{"formula": "Mo2Si8WZr", "sg": "No. 123", "xc": "PET-OMat-S (machine-learned potential)", "enthalpy of formation [eV per atom]": -0.42}
{"formula": "Al2Pd3Zn", "sg": "No. 123", "xc": "AM05", "average DOS within approximately ±0.2 eV of the Fermi level [states/eV per atom]": 0.337}
{"formula": "Pb4S2SeTe", "sg": "No. 119", "xc": "DFT-PBEsol", "remark": "without LO-TO splitting", "highest optical phonon frequency at Γ [1/cm]": 189}
{"formula": "Al4GaN3P2", "sg": "No. 5", "xc": "rSCAN", "remark": "doubtful: it includes the strain energy of another functional's geometry", "enthalpy of formation [eV per atom]": -0.99}